crystal; symmetry; system; theory; result
Ti4CN; C2/m; (100) surface, 4.5 Å film; PBE; "mean distance to the closest neighbouring atom 2.114 Å; z_max − z_min of the slab's atomic positions 2.651 Å; minimum nearest-neighbour distance 2.100 Å"
InGaPSb; R3m; (11-20) surface, 4.2 Å film; PBEsol; "mean distance to the closest neighbouring atom 2.445 Å; z_max − z_min of the slab's atomic positions 3.204 Å; minimum nearest-neighbour distance 2.294 Å"
tetragonal InZrCN; No. 123; (1 1 0) facet, 4.6 Å film; PBE; "mean distance to the closest neighbouring atom 2.167 Å; z_max − z_min of the slab's atomic positions 2.553 Å; minimum nearest-neighbour distance 2.018 Å"
Ni3In2Bi2; C2/m; (110) surface, 7.9 Å film; PBE; "mean distance to the closest neighbouring atom 2.597 Å; z_max − z_min of the slab's atomic positions 6.734 Å; minimum nearest-neighbour distance 2.570 Å"
Ni (nickel); -; (111) thin film, about 10 Å thick, with Fe for the outermost Ni; PBE; "mean distance to the closest neighbouring atom 2.488 Å; thickness t measured between outermost atomic centres 8.204 Å; shortest interatomic distance between a substituted site and the remainder of the film 2.495 Å"
Ag2CuSn; P21/m; (010) surface, 9.1 Å film; PBEsol; "mean distance to the closest neighbouring atom 2.710 Å; z_max − z_min of the slab's atomic positions 7.087 Å; minimum nearest-neighbour distance 2.636 Å"
monoclinic ordered PtGe0.5Si0.5; No. 11; (0 1 0) facet, 7.4 Å film; PBE; "mean distance to the closest neighbouring atom 2.414 Å; z_max − z_min of the slab's atomic positions 5.992 Å; minimum nearest-neighbour distance 2.367 Å"
monoclinic SbBr3 (antimony tribromide); No. 12; 2D sheet, 1 layer; PBE+D3(BJ); "mean distance to the closest neighbouring atom 2.833 Å; thickness t measured between outermost atomic centres 3.305 Å; lattice constant a 7.002 Å"